{"compound": "diamond cubic Si", "system": "N_i–Bi_Si center, charge +1, spin 1/2, about Cs symmetry, nucleus: Bi with 4 Si at 2.64 to 2.77 Å, part of the defect, 3.38 Å from the atom with the most spin", "method": "HSE06 hybrid DFT", "remark": "sensitive to the k-mesh; the isotropic part lacks core polarization", "²⁰⁹Bi hyperfine tensor eigenvalue smallest in magnitude [MHz]": 3415, "²⁰⁹Bi hyperfine tensor eigenvalue middle in magnitude [MHz]": 3537, "largest-magnitude principal value of the ²⁰⁹Bi hyperfine tensor [MHz]": 3673}
{"compound": "N on O's site with added F near the interface of amorphous SiO2 on amorphous InGaZnO4", "system": "3.0 Å into the amorphous InGaZnO4 from interface 1", "method": "HSE06 hybrid DFT", "remark": "one site in one model; one charge is only metastable; the glass itself may hold the carrier; includes a wider rearrangement of the stack; its depth differs with its charge; this method missed its lab check", "ε(0/-1) − E_VBM, a-InGaZnO4 [eV]": 2.91}
{"compound": "third transition state in the aqueous cleavage of the Si-As bond of SiF3-AsH2 (a cluster model of arsenic-doped silicon) by F⁻", "system": "3 further explicit waters, etchant at 1 mol/L, associative path; at this point: Si-As breaks and 2 H transfers", "method": "ωB97M-V/SMD//B3LYP-D4", "Si-As WBO (bond to leaving group)": 0.09, "central Si atomic charge (IAO) [e]": 2.04, "partial charge on the leaving arsenic from intrinsic atomic orbital analysis [e]": -0.72}
{"compound": "Ge-I", "system": "Ti_i, at the measured lattice, charge +2, spin 1, about C3v symmetry, nucleus: Ge with 4 Ge at 2.44 to 2.57 Å and 1 Ti at 2.58 Å, 2.58 Å from the atom with the most spin, mean of 3 alike", "method": "r²SCAN on HSE06 geometries", "remark": "a mean over unlike nuclei or directions", "spin density integrated over the atom's Voronoi cell [electrons]": 0.009}
{"compound": "one N2 molecule on free-standing pristine monolayer InSe", "system": "in its well within the opening", "method": "r²SCAN+rVV10", "maximal single-atom displacement in the host sheet [Å]": 0.27, "total m_spin [μ_B]": 0.00}
{"compound": "tetragonal TiAl3", "space_group": "I4/mmm", "system": "solute Cd atoms, rich limits set by the pure elements or spontaneous vacancies, ignoring other compounds", "method": "r2SCAN meta-GGA", "remark": "this method missed its lab check; this route is in doubt", "activation energy for Al-vacancy-mediated diffusion at equilibrium under Ti-rich conditions, referenced to the most stable site [eV]": 2.80, "equilibrium activation energy for diffusion by the Al vacancy mechanism, relative to its most stable site (Al-rich limit) [eV]": 3.38}
{"compound": "reaction CO* → C* + O* on Mo(110) precovered with 2.3 acac per nm²", "system": "1.75 nm² cell, acac: acetylacetonate", "method": "rev-vdW-DF2", "remark": "this method missed its lab check on clean surfaces' barriers; the layer has a lower arrangement that the search missed; any barrier to entering the layer is left out", "E_TS − E(gas-phase reactant) [eV]": -1.21}
{"compound": "Co(PF3)3* → Co(PF3)2* + PF3* on Co/Si-terminated CoSi2(110)", "method": "harmonic transition-state theory on r²SCAN+rVV10//rev-vdW-DF2", "remark": "the same calculation in rev-vdW-DF2 missed its lab check on barriers", "log10 of the forward rate constant in s⁻¹ at 200 °C": 1.9, "log10 of the forward rate constant in s⁻¹ at 300 °C": 3.8, "log10 of the forward rate constant in s⁻¹ at 400 °C": 5.1, "lg(k_rev/s⁻¹) at 300 °C, site-normalised, unit coverages": 1.9}
{"compound": "a-In–Ga–Zn–O with cation ratio In:Ga:Zn = 1:3:6", "system": "O atom (bonded to 4 Zn; 3.53 Å from the defect) at interstitial H (charge -1; as a hydroxyl; nearest metals Zn at 2.5 Å, Zn at 2.6 Å, In at 2.7 Å, In at 2.8 Å and In at 3.1 Å)", "method": "r2SCAN meta-GGA", "remark": "such values missed their lab check; a learned potential made the glass; metals trap two of the electrons, and in HSE06 such forms are almost never as stable as charge +1", "NQCC C_Q for ¹⁷O [MHz]": -3.24, "asymmetry η_Q of the quadrupole coupling tensor": 0.56}
{"compound": "added oxygen atom in amorphous Ti60Ni40", "system": "mean over cells, most stable site half filled in equilibrium with ideal triplet O2 gas", "method": "RPBE on rescaled r²SCAN geometries", "remark": "not checked against measurements; a learned potential made the glass", "log10 of the gas pressure in bar at 25 °C": -157.5, "log10 of the gas pressure in bar at 100 °C": -123.9, "log10 of the gas pressure in bar at 400 °C": -64.6}
{"compound": "4H-SiC", "system": "H_i–O_C center, 4H polytype, charge -1, on the C site with 4 Si at 1.89 Å, atom: Si with 1 H at 1.63 Å, 1 O at 1.70 Å and 3 C at 1.86 to 1.94 Å, 1.6 Å from the defect", "method": "PBEsol ΔSCF on r²SCAN geometries", "remark": "such values missed their lab check; the frozen core may make Si's shifts 10 to 20% too large", "Si 2p XPS chemical shift vs. the equivalent site in the defect-free crystal [eV]": -0.02, "Si 2p core-level binding energy shift relative to the average over Si sites in the perfect crystal [eV]": 0.00}
{"compound": "wurtzite AlN", "system": "Hf_Al, charge -1, spin 1, about Cs symmetry, nucleus: Al with 4 N at 1.84 to 1.91 Å, 5.25 Å from the atom with the most spin", "method": "HSE06 hybrid DFT", "remark": "the ground state is unsure; the isotropic part lacks core polarization", "²⁷Al isotropic hyperfine coupling constant [MHz]": 32.7, "²⁷Al dipolar hyperfine coupling b (A_∥ = a_iso + 2b) [MHz]": 1.47}
{"compound": "ferroelectric Pca2_1 Hf0.5Zr0.5O2(001) film sandwiched between N-terminated ZrN(111) electrodes under short-circuit conditions", "system": "8 cation planes thick, ordered alloy, rock-salt ZrN strained to fit the film, abrupt single-domain model, polarization counted from cubic fluorite, planes counted from the interface that the polarization points away from", "method": "r²SCAN+rVV10", "remark": "not checked against measurements; the electrode is strained by up to 6.7%; an electrode reconstructed", "average Bader charge of the cations in cation plane 1 [e]": 2.62, "average Bader charge of the cations in cation plane 2 [e]": 2.67, "average Bader charge of the cations in cation plane 3 [e]": 2.66, "average Bader charge of the cations in cation plane 4 [e]": 2.67, "average Bader charge of the cations in cation plane 5 [e]": 2.67, "average Bader charge of the cations in cation plane 6 [e]": 2.66}
{"compound": "amorphous In-Ga oxide (In:Ga = 1:5)", "system": "O atom (bonded to 3 Ga; 2.04 Å from the defect) at an O vacancy (charge +2; the missing O was bonded to 3 Ga; nearest metals Ga at 2.1 Å, Ga at 2.4 Å, Ga at 3.0 Å, Ga at 3.1 Å and Ga at 3.6 Å)", "method": "r2SCAN meta-GGA", "remark": "not checked against measurements; a learned potential made the glass; includes a lasting rearrangement of the glass; without the cell's charged background, about 0.2 eV higher per unit of positive charge; with the core hole its sign may differ", "O 1s binding energy shift in the initial-state approximation, relative to the O mean in the pristine film [eV]": 0.57, "initial-state O 1s core-level binding energy shift relative to the same atom in the defect-free structure [eV]": -0.03}
{"compound": "Mg on Hf's site in a stack of monoclinic HfO2(010) between TiN(001) electrodes with 7.5 more O per nm²", "system": "3.1 Å from the electrode's outer plane at interface 1, in the monoclinic HfO2, at a site bonded to 7 O, 9.4×10¹³ per cm²", "method": "DFT (PBEsol)", "remark": "one site in one model; includes a wider rearrangement of the stack; not checked against measurements", "formation energy at the electrode Fermi level, referenced to hcp Mg and hcp Hf [eV]": 3.38}
{"compound": "a-In–Ga–Zn–O with cation ratio In:Ga:Zn = 2:3:1", "system": "H atom (neighbours In at 1.78 Å (which has 4 O), Ga at 1.94 Å (4 O); nearest O at 2.36 and 2.42 Å) at an O vacancy with one H 2.6 Å away (charge -1; as H on metal; the missing O was bonded to 3 In; the metals nearest to the vacant site are In at 1.5 Å, In at 2.0 Å, In at 2.3 Å, Ga at 3.1 Å and Zn at 3.2 Å)", "method": "LAK on r²SCAN geometries", "remark": "such values missed their lab check, which had only other elements; a learned potential made the glass; metals trap two of the electrons, and in HSE06 such forms are almost never as stable as charge +1", "nuclear quadrupole coupling constant C_Q of ²H [MHz]": 0.049, "asymmetry η_Q of the quadrupole coupling tensor": 0.57}